When Nb3Ba4O10 (space group I4/mmm) is calculated with r2SCAN, the −ε_1/ε_2 at 633 nm is 0.18 and the solar absorptivity of the opaque material is 48 %.
We ran r²SCAN + spin-orbit coupling on Rh2VTa (space group P4/mmm) and found that its magnetic anisotropy energy density is 0.15 MJ/m³ and its MAE is 0.054 meV per magnetic atom.
When the orthorhombic SrCaSn(100)/orthorhombic TlI(010) heterojunction is calculated with r²SCAN+rVV10 with HSE06 band edges, the conduction band offset of the film with respect to the substrate is 0.02 eV.
We ran r2SCAN on MnFr2S2 (space group Ibam) and found that its lowest magnon velocity is 0.71 km/s.
When amorphous As–Sb–Se (14 at.% As, 16 at.% Sb and 70 at.% Se) is calculated with r2SCAN, the static relative permittivity ε_r is 12.738.
We ran HSE06 + spin-orbit coupling on Tl6TeO12 (space group R-3) (remark: The holes are so heavy that they may hop rather than move in bands, which the calculation assumes) and found that its intrinsic carrier concentration n_i at T = 900 K is 8.7e+17 cm^-3.
When a vacancy on the O sublattice in niocalite NbCa7Si4O17F (at (0.64, 0.27, 0.18), Wyckoff 2a) is calculated with DD-RSH-CAM (remark: further charges may be stable), the E_c − ε(0/+1) is 2.36 eV.
We ran r2SCAN on AgSr3Ba4 (space group P4/mmm) and found that its Drude plasma frequency is 1.49 eV, its root-mean-square Fermi velocity is 3.00 ×10⁵ m/s, its ρ_0λ product is 73.4 ×10⁻¹⁶ Ω m², its minimum plasma energy ħω_p is 0.38 eV, its largest principal plasma frequency is 1.80 eV and its ρλ along the most favorable axis is 50.2 ×10⁻¹⁶ Ω m².
We ran r²SCAN+rVV10 on the 193Ir Mössbauer effect in IrBa6O2 (space group C2/c) and found that its Mössbauer quadrupole splitting of iridium is 1.55 mm/s, its electric field gradient V_zz at Ir is 9.42 ×10²¹ V/m² and its Ir-site field-gradient asymmetry parameter is 0.64.
When La6IrGe2 (space group P-62m) is calculated with r2SCAN, the electric field gradient V_zz at Ir is 9.33 ×10²¹ V/m², the Ir-site field-gradient asymmetry parameter is 0.00, the magnitude of e²qQ/h at the Ir site is 184 MHz and the maximum iridium nuclear quadrupole resonance (NQR) frequency is 92.0 MHz.
We ran HSE06 with a spin-orbit shift on 1L-PtSe2/1L-BiTeCl (remark: unreliable, as it has next to no gap) and found that its calculated energy gap of the bottom layer is 1.337 eV and its calculated energy gap of the top layer is 1.741 eV.
When PtRu3La2Ge4 (space group P-4m2) is calculated with r2SCAN, the electric field gradient V_zz at Pt is -0.91 ×10²¹ V/m² and the Pt-site field-gradient asymmetry parameter is 0.00.
When FeMo2Ti8 (space group C2/m) is calculated with r²SCAN + spin-orbit coupling, the orbital magnetic moment of molybdenum with spins along [−0.01 0 1] is 0.002 μB, the orbital magnetic moment of iron with spins along [−0.01 0 1] is 0.025 μB, the μ_orb of Mo (spins ∥ [403]) is 0.002 μB and the μ_orb of Fe (spins ∥ [403]) is 0.030 μB.
When IrPt3O8 (space group P63mc) is calculated with r2SCAN, the electric field gradient V_zz at Ir is 26.1 ×10²¹ V/m², the Ir-site field-gradient asymmetry parameter is 0.00, the magnitude of e²qQ/h at the Ir site is 516 MHz and the maximum iridium nuclear quadrupole resonance (NQR) frequency is 258 MHz.
We ran r²SCAN+rVV10 on an orthorhombic ZrSi2(010)/cubic NaCl(100) junction (remark: this method failed a lab check: work of separation) and found that its work of separation is 0.41 J m⁻².
When Ni2Pt3Au (space group P4/mmm) is calculated with r2SCAN, the electric field gradient V_zz at Au is 0.45 ×10²¹ V/m² and the Au-site field-gradient asymmetry parameter is 0.00.